Computed values

[r2SCAN+D3(BJ)-ATM] cubic strontium titanium trioxide, arsenic-on-titanium substitution, 1-in-8 replacement (remark: doubtful): total magnetization of the cell = 0.333 Bohr magnetons, largest atomic spin magnetic moment = 0.062 Bohr magnetons
[r2SCAN+rVV10] Li2CoSnS4 in Pc, Ni substituting for Li (site 2 of 2), 1 in 8: total magnetization of the cell = 13 Bohr magnetons, largest atomic spin magnetic moment = 2.396 Bohr magnetons
[DFT (r2SCAN)] orthorhombic CoCrMgS4 in Imma, bismuth-on-sulfur substitution (next to 2 Co, 1 Cr and 1 Mg), 1-in-16 replacement: total magnetization of the cell = 13 Bohr magnetons, largest atomic spin magnetic moment = 2.999 Bohr magnetons
[HLE17] trigonal Ba3CaFe2O9 in P-3m1, gallium-on-iron substitution, 1-in-6 replacement: total magnetization of the cell = 1 Bohr magnetons, largest atomic spin magnetic moment = 2.635 Bohr magnetons
[N12] tetragonal RbSbSr in P4/nmm, silicon-on-antimony substitution, 1-in-8 replacement: total magnetization of the cell = 1 Bohr magnetons, largest atomic spin magnetic moment = 0.189 Bohr magnetons
[DFT (r2SCAN)] NiV2O6 in Amm2, N substituting for O (2-fold site), 16.7% N: total magnetization of the cell = 3 Bohr magnetons, largest atomic spin magnetic moment = 1.755 Bohr magnetons
[r2SCAN+rVV10] tetragonal F6MnNaRb2 in I4/mmm, zinc-on-manganese substitution, 1-in-4 replacement: total magnetization of the cell = 11 Bohr magnetons, largest atomic spin magnetic moment = 3.298 Bohr magnetons
[PBEsol+SOC] RuAl2 in I4/mmm, Nb substituting for Al, 1 in 18 (remark: doubtful): total magnetization of the cell = 0.366 Bohr magnetons, largest atomic spin magnetic moment = 0.074 Bohr magnetons, largest orbital moment magnitude on any atom = 0.007 Bohr magnetons
[HISS] monoclinic FeO6PbSr2 in P21/c, neutral iron on the lead site, 40-atom simulation cell (remark: not the ground state): total magnetization of the cell = 20 Bohr magnetons, largest atomic spin magnetic moment = 3.938 Bohr magnetons
[r2SCAN+rVV10] hexagonal Mo3S6Te2W in P-6m2, neutral molybdenum vacancy (next to 6 S), 36-atom simulation cell (remark: doubtful): total magnetization of the cell = 0.225 Bohr magnetons, largest atomic spin magnetic moment = 0.051 Bohr magnetons
[DFT (PBEsol)] Ba3SrTa2O9 in P-3m1, Ni substituting for Ta, 1 in 4: total magnetization of the cell = 1 Bohr magnetons, largest atomic spin magnetic moment = 0.167 Bohr magnetons
[mBJ] rhombohedral Ga6InN7 in R3, neutral nitrogen interstitial, 28-atom simulation cell: total magnetization of the cell = 1 Bohr magnetons, largest atomic spin magnetic moment = 0.462 Bohr magnetons
[r2SCAN+D3(BJ)] InGa6P3As4 in R3m, neutral P-on-Ga antisite (site 4 of 6), 42-atom cell: total magnetization of the cell = 0.000 Bohr magnetons, largest atomic spin magnetic moment = 0.000 Bohr magnetons
[r2SCAN+D3(BJ)-ATM] rhombohedral ordered In0.4Al0.6N in R3m, neutral nitrogen vacancy (site 4 of 5), 40-atom simulation cell (remark: doubtful): total magnetization of the cell = 0.500 Bohr magnetons, largest atomic spin magnetic moment = 0.018 Bohr magnetons
[DFT (r2SCAN)] monoclinic GeHf2O8Sn in Pm, nitrogen-on-oxygen substitution (site 5 of 8), 1-in-16 replacement: total magnetization of the cell = 1 Bohr magnetons, largest atomic spin magnetic moment = 0.699 Bohr magnetons
[r2SCAN+D4] MgCdTe2 in Pmn21, neutral Mg vacancy, 32-atom cell (remark: doubtful: the moment doesn't fit the electron count, so bands are partly filled on this k-mesh): total magnetization of the cell = 1.879 Bohr magnetons, largest atomic spin magnetic moment = 0.255 Bohr magnetons
[r2SCAN+D4] triclinic La2N6P2Sr in P-1, neutral phosphorus vacancy, 33-atom simulation cell: total magnetization of the cell = 1 Bohr magnetons, largest atomic spin magnetic moment = 0.191 Bohr magnetons
[hybrid DFT (HSE06)] NdPd3S4 in Pm-3n, neutral Nd vacancy, 32-atom cell: total magnetization of the cell = 8.971 Bohr magnetons, largest atomic spin magnetic moment = 2.995 Bohr magnetons
[DFT (PBEsol)] NaTl2AlF6 in Fm-3m, Zn substituting for Tl, 1 in 8: total magnetization of the cell = 1 Bohr magnetons, largest atomic spin magnetic moment = 0.313 Bohr magnetons
[DFT-LDA] rhombohedral TcCl3 (technetium(III) chloride) in R-3m, iron-on-technetium substitution, 1-in-6 replacement: total magnetization of the cell = 1.001 Bohr magnetons, largest atomic spin magnetic moment = 0.379 Bohr magnetons
[DFT (PBEsol)] trigonal Hf3SSe9Zr2 in P3m1, bismuth-on-selenium substitution (site 1 of 9), 1-in-36 replacement (remark: doubtful: the moment doesn't fit the electron count, so bands are partly filled on this k-mesh): total magnetization of the cell = 0.703 Bohr magnetons, largest atomic spin magnetic moment = 0.298 Bohr magnetons
[PBEsol+SOC] tetragonal CeIn5Ir in P4/mmm, manganese-on-iridium substitution, 1-in-4 replacement (remark: doubtful): total magnetization of the cell = 5.206 Bohr magnetons
[LDA+U] Ruddlesden-Popper Al2O7Sm2Sr, nitrogen-on-oxygen substitution (site 3 of 3), 14.3% N substitution: total magnetization of the cell = 11 Bohr magnetons, largest atomic spin magnetic moment = 4.983 Bohr magnetons
[WC] monoclinic Al2GaIn3P6 in Pm, neutral phosphorus vacancy (site 5 of 6), 24-atom simulation cell (remark: doubtful: the moment doesn't fit the electron count, so bands are partly filled on this k-mesh): total magnetization of the cell = 0.778 Bohr magnetons, largest atomic spin magnetic moment = 0.154 Bohr magnetons